Simulation summary

crystal & symmetry & system & method & remark & result \\
\hline
WTiSi2 & Imm2, No. 44 & - & MACE-MPA-0 (machine-learned potential) & - & ΔHf -0.26 eV/atom \\
C54 titanium digermanide & - & - & DFT (PBEsol) & - & N(E) within ~0.2 eV of EF 0.356 states/eV per atom \\
LuLa & - & (11-20)-oriented film, about 11 Å thick & optB88-vdW & - & N(E) within ~0.2 eV of EF 1.652 states/eV per atom \\
AsP & C2, No. 5 & 2D sheet, 2 layers & PBE+D3(BJ) & - & average distance from each atom to its closest neighbor 2.307 Å; vertical distance between the top and bottom atoms 7.687 Å; mean layer spacing 5.230 Å \\
TiNi2Al3 & P-3m1 & neutral Al-on-Ni antisite, 24-atom cell & DFT (PBEsol) & - & N(E) within ~0.4 eV of EF 0.695 states/eV per atom \\
Zr3WRu2Si3 (010) & Amm2, No. 38 & 17.8 Å film & DFT (PBE) & - & work function 3.92 eV \\
ordered HgTe0.25S0.75 & P-43m, No. 215 & neutral vacant Hg site, 32-atom cell & DFT (PBEsol) & - & average outward displacement of the defect's nearest neighbors -0.213 Å; maximum host-atom displacement 0.608 Å \\
Mn2CoPd (110) & P4/mmm, No. 123 & 8.3 Å film & DFT (PBEsol) & - & average distance from each atom to its closest neighbor 2.469 Å; film thickness (nucleus to nucleus) 6.221 Å; smallest interatomic separation 2.356 Å \\
ordered ZnSe0.5Te0.5 (11-20) & P3m1, No. 156 & 4.1 Å film & HSE06 hybrid DFT & - & VBM depth below vacuum 6.35 eV \\
PbGe2 & P-6m2, No. 187 & - & DFT (PBEsol) & doubtful: it includes the strain energy of another functional's geometry & ΔHf 0.25 eV/atom \\
MgZn4O5 & C2/m & (100) surface, 4.3 Å film & r2SCAN meta-GGA & - & VBM depth below vacuum 5.08 eV \\
L12 Co3Pt (111) & - & 8.3 Å film & SevenNet-0 (machine-learned potential) & - & surface energy 1.48 J/m2 \\